Compound  Symmetry  System  Method  net magnetic moment μ [μ_B/atom]
orthorhombic CoC₄N₂H₄Br₂  Cmmm, orthorhombic  lattice fixed to that of CoC₄N₂H₄Cl₂  HSE06 hybrid DFT  0.1